1. KLi2F3 (Immm, #71), -1.6% biaxial strain in the (010) plane: HSE06 calculated minimum direct band gap 9.489 eV, strain energy 1.552 meV per atom, mean in-plane normal stress in the tension-positive convention -1.384 GPa
2. ordered Sn0.25Si0.25Ge0.5 (Pm, #6), -1% uniaxial strain along [010]: HSE06 V/N 24.8 A^3/atom